{"formula": "tetragonal ZnCdSiGeAs4", "sg": "I-4", "xc": "sX-LDA", "electron effective mass [electron masses]": 0.08}
{"formula": "monoclinic Sc2Al2Na4Te3Se5", "sg": "Cm", "xc": "r2SCAN", "electron effective mass [electron masses]": 0.37}
{"formula": "monoclinic PdBaSeS", "sg": "P2_1/m", "xc": "optPBE-vdW", "remark": "doubtful: the gap is so narrow that the bands may be inverted", "electron effective mass [electron masses]": 0.67}
{"formula": "tetragonal LaBaS2F", "sg": "P4/nmm", "xc": "r2SCAN", "electron effective mass [electron masses]": 0.51}
{"formula": "tetragonal CdLiCsSe2", "sg": "I-4m2", "xc": "LDA", "electron effective mass [electron masses]": 0.17}
{"formula": "CaCu2GeSe4", "sg": "I-42m", "xc": "WC", "electron effective mass [electron masses]": 0.11}
{"formula": "LuInI6", "sg": "C2", "xc": "mBEEF", "remark": "doubtful", "electron effective mass [electron masses]": 1.66}
{"formula": "Nb4Co4Ga2SbAs", "sg": "I-4", "xc": "PBEsol", "remark": "doubtful", "electron effective mass [electron masses]": 0.29}
{"formula": "rhombohedral PdBa2Se", "sg": "R-3m", "xc": "PBEsol", "remark": "doubtful", "electron effective mass [electron masses]": 0.26}
{"formula": "K5Na3O4", "sg": "Imm2", "xc": "r2SCAN", "electron effective mass [electron masses]": 0.40}
{"formula": "PbZnTe2", "sg": "P3m1", "case": "sheet, 1 layer", "xc": "r2SCAN", "electron effective mass [electron masses]": 0.14}
{"formula": "tetragonal In2KClBr2", "sg": "I4/mmm", "xc": "r2SCAN", "electron effective mass [electron masses]": 0.33}
{"formula": "monoclinic W3LuLaO12", "sg": "Cc", "xc": "PBEsol", "electron effective mass [electron masses]": 2.26}
{"formula": "monoclinic Al6SbPAs4", "sg": "Cm", "xc": "PBEsol+D3", "remark": "doubtful", "electron effective mass [electron masses]": 0.31}
{"formula": "triclinic ZnMg4STe4", "sg": "P1", "xc": "PBEsol", "electron effective mass [electron masses]": 0.16}
{"formula": "monoclinic In2Ba2O5", "sg": "C2/m", "xc": "HISS", "electron effective mass [electron masses]": 0.35}